Calculated properties

With DFT-r2SCAN, we obtain for copper monoxide in P4₂/mmc, no. 131 a lowest zone-center optical phonon frequency (negative if imaginary) of 177.5 1/cm.

Calculations on CuPt-ordered GaP₀.₅As₀.₅ with DFT-PBE yield a lowest zone-center optical phonon frequency (negative if imaginary) of 67.94 1/cm.

With MACE-MPA-0 (machine-learned potential), we obtain for FeRuTi₂ in P4/mmm, no. 123 a lowest zone-center optical phonon frequency (negative if imaginary) of 155.4 1/cm.

With PET-OMAD-S (machine-learned potential), we obtain for HfTiO4 in I-4m2 a lowest zone-center optical phonon frequency (negative if imaginary) of -90.35 1/cm.

With DFT-PBE, we obtain for GaYP₂ in P4̄m2, no. 115 a lowest zone-center optical phonon frequency (negative if imaginary) of 68.15 1/cm.

With SevenNet-0 (machine-learned potential), we obtain for CsTaTe3 in P63/mmc a lowest zone-center optical phonon frequency (negative if imaginary) of -38.52 1/cm.

With PET-OMat-S (machine-learned potential), we obtain for TaBGe₂ in R3m, no. 160 a lowest zone-center optical phonon frequency (negative if imaginary) of 91.69 1/cm.

Calculations on B20 CoSi in P213 with DFT-PBE yield a lowest zone-center optical phonon frequency (negative if imaginary) of 176.1 1/cm.

Calculations on ordered In₀.₅Ga₀.₅P₀.₅As₀.₅ in R3m, no. 160 (ε_biax = -1% in the (0001) plane) with GFN1-xTB (tight binding) yield a lowest zone-center optical phonon frequency (negative if imaginary) of 33.45 1/cm.

Calculations on AlIn2P2As in I-4m2 with DFT-PBE yield a lowest zone-center optical phonon frequency (negative if imaginary) of 54.71 1/cm.

With MACE-MPA-0 (machine-learned potential), we obtain for Ni₃Zr₂Pb₂O₈ in I4/mmm, no. 139 (remark: doubtful: it relaxed to a cell whose proportions differ from the given one's by over 8%) a lowest zone-center optical phonon frequency (negative if imaginary) of -162.2 1/cm.

Calculations on rutile titanium(IV) oxide in P4₂/mnm, no. 136 with DFT-PBEsol yield a lowest zone-center optical phonon frequency (negative if imaginary) of 89.42 1/cm.

Calculations on ordered CuI₀.₂₅Cl₀.₇₅ in P4̄3m, no. 215 (-3% biaxial (111) strain at constant perpendicular cell length) with DFT-PBEsol yield a lowest zone-center optical phonon frequency (negative if imaginary) of 39.00 1/cm.

Calculations on TiPBr in P6̄m2, no. 187 (+1.5% biaxial (0001) strain at constant perpendicular cell length) with rVV10 yield a lowest zone-center optical phonon frequency (negative if imaginary) of 12.62 1/cm.

With PET-OMat-S (machine-learned potential), we obtain for an isolated sheet of SbTe₂ a lowest zone-center optical phonon frequency (negative if imaginary) of 92.46 1/cm.

Calculations on CaZn2P2 in P-3m1 (+2% biaxial strain in the (0001) plane, other dimensions held) with DFT-PBEsol yield a lowest zone-center optical phonon frequency (negative if imaginary) of 84.86 1/cm.

With BLYP, we obtain for cubic perovskite lead(II) zirconate a lowest zone-center optical phonon frequency (negative if imaginary) of -115.0 1/cm.

With DFT-PBE, we obtain for Al₂Ru₄NbTi in R3̄m, no. 166 a lowest zone-center optical phonon frequency (negative if imaginary) of 140.2 1/cm.

Calculations on PdLi₂O₂ in Immm, no. 71 (ε_biax = +1% in the (100) plane) with RPBE yield a lowest zone-center optical phonon frequency (negative if imaginary) of 228.2 1/cm.

With PET-OMat-S (machine-learned potential), we obtain for Ni₂CoRu in R3̄m, no. 166 a lowest zone-center optical phonon frequency (negative if imaginary) of 101.8 1/cm.

With MACE-MPA-0 (machine-learned potential), we obtain for PbZnSi in P6₃/mmc, no. 194 a lowest zone-center optical phonon frequency (negative if imaginary) of -58.59 1/cm.

With rigid-ion Morse (force field), we obtain for MgZnO2 in R-3m (+1% uniaxial strain along [1-100]) a lowest zone-center optical phonon frequency (negative if imaginary) of 187.7 1/cm.

Calculations on zirconium(IV) oxide in P4₂/nmc, no. 137 (pressure: 2 GPa) with DFT-PBE yield a lowest zone-center optical phonon frequency (negative if imaginary) of 88.16 1/cm.

Calculations on NiTiTe₄ in P2/m, no. 10 with MACE-MPA-0 (machine-learned potential) yield a lowest zone-center optical phonon frequency (negative if imaginary) of -90.65 1/cm.

With revPBE, we obtain for RhCuO₂ in I4₁/amd, no. 141 a lowest zone-center optical phonon frequency (negative if imaginary) of 44.47 1/cm.

Calculations on h-magnesium monoxide (+2.25% uniaxial deformation along [0001], cell otherwise fixed) with DFT-PBE yield a lowest zone-center optical phonon frequency (negative if imaginary) of 275.1 1/cm and an average high-frequency dielectric constant of 3.004. As measured, unstrained MgO (cubic, Fm-3m) has an electronic permittivity of 2.964.

With PET-MAD-S 1.6 (machine-learned potential), we obtain for ZrSiC2 in P3m1 a lowest zone-center optical phonon frequency (negative if imaginary) of 61.81 1/cm.

Calculations on GeZrN₂ in P6̄m2, no. 187 with PET-OMat-S (machine-learned potential) yield a lowest zone-center optical phonon frequency (negative if imaginary) of -217.9 1/cm.

With WC, we obtain for an isolated sheet of ZnCd₂Cl₆ (+3.6% equibiaxial in-plane strain) a lowest zone-center optical phonon frequency (negative if imaginary) of 46.47 1/cm.

With MACE-MPA-0+D3(BJ) (machine-learned potential), we obtain for ordered In₀.₃₇₅Ga₀.₆₂₅Te₀.₁₂₅Se₀.₈₇₅ in Cm, no. 8 a lowest zone-center optical phonon frequency (negative if imaginary) of 19.96 1/cm.

With PET-OMAD-S (machine-learned potential), we obtain for PtMg₂Li in Fm3̄m, no. 225 (ε_biax = +1% in the (001) plane) a lowest zone-center optical phonon frequency (negative if imaginary) of 154.4 1/cm.

Calculations on TiY₂SiO₇ in Cm, no. 8 with MACE-MPA-0 (machine-learned potential) yield a lowest zone-center optical phonon frequency (negative if imaginary) of 107.8 1/cm.